Simulation summary

We ran DFT (r2SCAN) on Ti3MoSi3Ge [No. 6] and found that its shortest distance from Ge to its first shell of neighbours is 2.611 Å and its longest distance from Ge to its first shell of neighbours is 2.926 Å.
We ran DFT (r2SCAN) on AgMn6VO12 [No. 148] and found that its computed gap between filled and empty bands at the mesh's k-points, which can be wider than the band gap (0 if under 0.1 eV) is 0.00 eV.
When Ga7AlN8 [No. 156] is calculated with HSE06@PBE, the computed band gap is 3.38 eV.
When SnSiO4 [No. 31] ((001) in-plane biaxial strain of +1%) is calculated with HSE06@PBE, the computed smallest direct gap is 3.404 eV.